Calculated properties

Task: estimate the HSE06 + spin-orbit coupling result for holes in Ti2ReB2 (P4/mbm).
Answer: thermoelectric power (TEP) at 600 K with doping of 1e+18 per cubic centimetre 12 uV/K, thermoelectric power (TEP) at 600 K with doping of 1e+19 per cubic centimetre 12 uV/K, thermoelectric power (TEP) at 600 K with doping of 1e+20 per cubic centimetre 12 uV/K and thermoelectric power (TEP) at 600 K with doping of 1e+21 per cubic centimetre 12 uV/K